Relaxed structures from a DFT study of the ligand transfer F* + BF2Cl → Cl* + BF3, which hands Cl to a top Li atom (originally bonded to 5 F) on LiF(100)

They can include metastable forms and reference structures, such as a clean host or a free molecule. Learned potentials proposed many of the starting structures, and made any amorphous part.

A slab (BClF77Li75), relaxed in r2SCAN+rVV10 with the first 60 atoms held:
154
Lattice="11.5842 0 0 -5.4514 10.2214 0 0 0 22.5" pbc="T T F"
F 0 0 6
F 2.726 0.682 6
F 5.452 1.363 6
F 8.177 2.044 6
F -0.681 2.726 6
F 2.045 3.407 6
F 4.77 4.088 6
F 7.496 4.77 6
F -1.363 5.451 6
F 1.363 6.133 6
F 4.089 6.814 6
F 6.814 7.496 6
F -2.044 8.177 6
F 0.682 8.859 6
F 3.407 9.54 6
Li 7.155 0.34 6.057
Li 9.881 1.022 6.057
Li 1.022 1.703 6.057
Li 3.748 2.385 6.057
Li 6.473 3.066 6.057
Li 9.199 3.748 6.058
Li 0.341 4.429 6.057
Li 3.066 5.111 6.057
Li 5.792 5.792 6.057
Li -3.066 6.473 6.057
Li -0.341 7.155 6.058
Li 2.385 7.836 6.057
Li 5.111 8.518 6.057
Li -3.748 9.199 6.057
Li -1.022 9.881 6.058
Li 0 0 7.998
F 7.155 0.341 8.009
Li 2.725 0.681 7.998
F 9.881 1.022 8.008
Li 5.451 1.363 7.999
F 1.023 1.704 8.008
Li 8.177 2.044 7.998
F 3.748 2.385 8.009
Li -0.682 2.725 7.998
F 6.474 3.067 8.008
Li 2.044 3.407 7.998
F 9.2 3.748 8.008
Li 4.77 4.088 7.998
F 0.341 4.429 8.008
Li 7.495 4.77 7.998
F 3.067 5.111 8.009
Li -1.363 5.451 7.999
F 5.793 5.792 8.008
Li 1.363 6.133 7.998
F -3.066 6.474 8.008
Li 4.088 6.814 7.998
F -0.34 7.155 8.008
Li 6.814 7.495 7.998
F 2.385 7.837 8.009
Li -2.045 8.177 7.998
F 5.111 8.518 8.008
Li 0.681 8.858 7.998
F -3.747 9.199 8.008
Li 3.407 9.54 7.998
F -1.022 9.881 8.008
Li 7.153 0.34 9.996
F 2.73 0.687 9.996
Li 9.885 1.02 9.993
F 5.45 1.372 10
Li 1.022 1.705 9.998
F 8.172 2.047 9.996
Li 3.742 2.375 9.993
F -0.679 2.725 9.99
Li 6.481 3.061 9.992
F 2.054 3.41 10.001
Li 9.201 3.749 9.994
F 4.768 4.088 9.987
Li 0.342 4.427 9.997
F 7.487 4.767 9.997
Li 3.056 5.117 9.995
F -1.364 5.451 9.989
Li 5.795 5.8 9.991
F 1.368 6.131 9.996
Li -3.065 6.473 9.994
F 4.091 6.806 10
Li -0.343 7.157 9.992
F 6.81 7.488 9.995
Li 2.388 7.838 9.997
F -2.046 8.179 9.988
Li 5.109 8.518 9.996
F 0.682 8.861 9.99
Li -3.747 9.2 9.992
F 3.408 9.539 9.991
Li -1.02 9.881 9.997
F -5.449 10.22 9.989
Li 4.757 4.086 11.886
F 7.16 0.345 11.972
Li 2.721 0.674 11.987
F 9.884 1.02 11.969
Li 5.449 1.368 12.012
F 1.025 1.7 11.974
Li 8.188 2.039 11.984
F 3.763 2.405 12.023
Li -0.677 2.725 11.987
F 6.448 3.083 12.016
Li 2.053 3.409 12.018
F 9.2 3.743 11.969
F 0.34 4.434 11.972
Li 7.495 4.769 11.997
F 3.089 5.102 12.022
Li -1.363 5.451 11.984
F 5.777 5.765 12.017
Li 1.353 6.14 11.986
F -3.069 6.475 11.97
Li 4.089 6.809 12.012
F -0.345 7.159 11.965
Li 6.819 7.502 11.985
F 2.385 7.837 11.975
Li -2.045 8.178 11.986
F 5.116 8.516 11.973
Li 0.681 8.861 11.986
F -3.749 9.195 11.967
Li 3.41 9.539 11.985
F -1.023 9.884 11.975
Li -5.449 10.22 11.988
Li 7.158 0.327 13.934
Li 9.886 1.021 13.933
Li 1 1.702 13.938
Li 9.219 3.756 13.933
Li 0.325 4.42 13.936
F 7.504 4.772 13.941
Li -3.038 6.471 13.933
Li -0.348 7.16 13.93
Li 2.383 7.864 13.938
Li 5.102 8.538 13.936
Li -3.75 9.193 13.935
Li -1.01 9.853 13.939
F 11.575 0.002 13.977
F 2.703 0.631 13.972
F 5.471 1.363 13.964
F 8.207 2.033 13.978
Li 3.663 2.212 14.046
F -0.682 2.726 13.975
Li 6.604 3.006 13.99
F 2.033 3.405 13.955
Li 2.91 5.224 14.045
F -1.365 5.447 13.974
Li 5.879 5.908 13.992
F 1.319 6.167 13.969
F 4.104 6.827 13.965
F 6.835 7.519 13.98
F -2.034 8.167 13.975
F 0.683 8.865 13.975
F 3.405 9.542 13.976
F 4.786 4.095 14.345
B 4.42 4.003 15.809
F 3.975 2.715 15.978
F 3.423 4.931 15.978
Cl 5.942 4.383 16.752

A slab (ClF74Li75), relaxed in r2SCAN+rVV10 with the first 60 atoms held:
150
Lattice="11.5842 0 0 -5.4514 10.2214 0 0 0 22.5" pbc="T T F"
F 0 0 6
F 2.726 0.682 6
F 5.452 1.363 6
F 8.177 2.044 6
F -0.681 2.726 6
F 2.045 3.407 6
F 4.77 4.088 6
F 7.496 4.77 6
F -1.363 5.451 6
F 1.363 6.133 6
F 4.089 6.814 6
F 6.814 7.496 6
F -2.044 8.177 6
F 0.682 8.859 6
F 3.407 9.54 6
Li 7.155 0.34 6.057
Li 9.881 1.022 6.057
Li 1.022 1.703 6.057
Li 3.748 2.385 6.057
Li 6.473 3.066 6.057
Li 9.199 3.748 6.058
Li 0.341 4.429 6.057
Li 3.066 5.111 6.057
Li 5.792 5.792 6.057
Li -3.066 6.473 6.057
Li -0.341 7.155 6.058
Li 2.385 7.836 6.057
Li 5.111 8.518 6.057
Li -3.748 9.199 6.057
Li -1.022 9.881 6.058
Li 0 0 7.998
F 7.155 0.341 8.009
Li 2.725 0.681 7.998
F 9.881 1.022 8.008
Li 5.451 1.363 7.999
F 1.023 1.704 8.008
Li 8.177 2.044 7.998
F 3.748 2.385 8.009
Li -0.682 2.725 7.998
F 6.474 3.067 8.008
Li 2.044 3.407 7.998
F 9.2 3.748 8.008
Li 4.77 4.088 7.998
F 0.341 4.429 8.008
Li 7.495 4.77 7.998
F 3.067 5.111 8.009
Li -1.363 5.451 7.999
F 5.793 5.792 8.008
Li 1.363 6.133 7.998
F -3.066 6.474 8.008
Li 4.088 6.814 7.998
F -0.34 7.155 8.008
Li 6.814 7.495 7.998
F 2.385 7.837 8.009
Li -2.045 8.177 7.998
F 5.111 8.518 8.008
Li 0.681 8.858 7.998
F -3.747 9.199 8.008
Li 3.407 9.54 7.998
F -1.022 9.881 8.008
F 5.445 1.348 9.948
F 0.001 0.003 10.003
Li 7.176 0.342 9.978
F 2.728 0.68 9.996
Li 9.873 1.031 10.005
Li 1.018 1.702 9.996
F 8.178 2.032 9.987
Li 3.735 2.405 9.979
F -0.68 2.723 9.999
Li 6.484 3.09 9.975
F 2.04 3.408 9.999
Li 9.187 3.743 10.004
F 4.758 4.081 9.983
Li 0.333 4.436 9.995
F 7.5 4.77 9.981
Li 3.082 5.113 10.011
F -1.36 5.456 9.997
Li 5.789 5.784 10.007
F 1.366 6.138 10.006
Li -3.077 6.461 9.998
F 4.083 6.818 10
Li -0.334 7.153 10.003
F 6.819 7.502 9.993
Li 2.392 7.829 10.006
F -2.035 8.185 10
Li 5.12 8.506 9.999
F 0.686 8.868 10.006
Li -3.754 9.194 10
F 3.406 9.54 10.005
Li -1.027 9.87 9.976
Li 5.466 1.411 11.79
F 6.453 3.025 11.901
F 7.128 0.366 12.026
Li 2.734 0.682 11.98
F 9.869 1.017 12.002
F 1.03 1.705 11.996
F 3.752 2.346 11.985
Li -0.704 2.729 11.988
Li 2.019 3.438 11.966
F 9.195 3.728 11.979
F 0.331 4.439 11.977
Li 7.437 4.746 12.025
F 3.065 5.1 12.01
Li -1.386 5.443 11.994
F 5.788 5.782 11.953
Li 1.375 6.139 12.008
F -3.059 6.482 11.965
Li 4.134 6.774 12.026
F -0.333 7.184 12.002
Li 6.803 7.444 12.016
F 2.384 7.856 12.01
Li -2.067 8.141 11.966
F 5.126 8.52 11.984
Li 0.69 8.877 12.001
F -3.723 9.215 11.998
Li 3.445 9.524 11.972
F -0.994 9.92 12.015
Li -5.442 10.219 11.992
Li 8.116 2.087 12.055
Li 4.84 4.079 12.062
Li 7.377 0.253 13.932
Li 0.953 1.729 13.944
Li 3.517 2.489 13.899
Li 9.181 3.749 13.942
Li 0.315 4.444 13.944
F 7.575 4.806 13.906
Li 5.137 8.526 13.946
Li -1.134 9.676 13.909
F 0.038 0.028 13.995
F 2.869 0.703 14.027
Li 9.898 1.039 13.96
F -0.717 2.721 13.985
F 1.959 3.423 13.985
F 4.725 3.87 13.964
Li 3.117 5.112 14.003
F -1.34 5.448 13.978
F 1.361 6.176 14.002
Li -3.076 6.452 13.968
F 4.101 6.805 14
Li -0.349 7.099 13.952
F 6.82 7.544 13.995
Li 2.435 7.797 13.963
F -2.059 8.129 13.989
F 0.653 9.03 14.042
Li -3.773 9.182 13.955
F 3.469 9.507 13.995
F 8.109 1.992 14.074
Li 5.812 5.979 14.438
Li 6.461 3.634 14.759
Cl 6.006 4.998 16.524
